orthorhombic NiSi (Pnma), vacancy-assisted Hf migration, Ni-site species + V_Ni pair, cell setting with b < a < c by RPBE on r2SCAN geometries (remark: the same calculation in r2SCAN missed its lab check; an upper bound) => E<sub>a</sub> for diffusion at constant c<sub>v</sub> 1.26 eV